DFT results

- low-density non-crystalline InGaZnO4 (mass density 5.24 g/cm³), H atom (of a hydroxyl; nearest O at 0.973 and 2.17 Å; its O has In at 2.17 Å (which has 6 O), In at 2.17 Å (6 O)) at interstitial H (charge +1; as a hydroxyl; nearest metals In at 2.4 Å, In at 2.6 Å, Ga at 2.9 Å, Ga at 3.0 Å and Zn at 3.2 Å): DFT (r2SCAN) (remark: such values missed their lab check, which had only other elements; a learned potential made the glass) ²H quadrupolar coupling constant (C_Q) 0.279 MHz, asymmetry parameter of the nuclear quadrupole interaction 0.05